Computed values

r²SCAN+rVV10 run on pyrrole adsorbed on bare Rh(111), 1.01 intact molecules per nm² finished: shortest C_ads–Rh_surf bond distance = 2.10 Å, shortest N_ads–Rh_surf bond distance = 2.12 Å, largest C-N bond length change upon adsorption = 0.086 Å, maximum change in C–C bond length upon adsorption = 0.056 Å, largest N-H bond length change upon adsorption = 0.012 Å